1. Tl3InCl6 (P21/c): r²SCAN+rVV10 volume per atom 29.3 Å^3/atom